DFT results

Formula & Symmetry & Case & Theory & Result \\
\hline
Mo & Im-3m & ordered alloy with Cu on 1 of 16 Mo sites, neutral Mo15Cu cell of symmetry Pm-3m, in tension along [100], other stresses relaxed & r²SCAN & lateral strain ε$_{lat}$ parallel to [010] at 1% axial extension -0.3 %; lateral strain ε$_{lat}$ parallel to [010] at 2.5% axial extension -0.7 %; lateral strain ε$_{lat}$ parallel to [010] at 5% axial extension -1.4 %; lateral strain ε$_{lat}$ parallel to [010] at 7.5% axial extension -2.1 %; lateral strain ε$_{lat}$ parallel to [010] at 10% axial extension -2.8 %; lateral strain ε$_{lat}$ parallel to [010] at 11.2% axial extension -3.2 % \\
tungsten & Im$\bar{3}$m, no. 229 & ordered alloy with Sn substituting for 1 of 16 W atoms, W$_{15}$Sn cell in Pm-3m, no net charge, uniaxial-stress tension in [100], other stress components zero & r²SCAN & lateral strain ε$_{lat}$ parallel to [010] at 1% axial extension -0.3 %; lateral strain ε$_{lat}$ parallel to [010] at 2.5% axial extension -0.7 %; lateral strain ε$_{lat}$ parallel to [010] at 5% axial extension -1.5 %; lateral strain ε$_{lat}$ parallel to [010] at 7.5% axial extension -2.2 %; lateral strain ε$_{lat}$ parallel to [010] at 10% axial extension -3.0 %; lateral strain ε$_{lat}$ parallel to [010] at 12.5% axial extension -3.9 % \\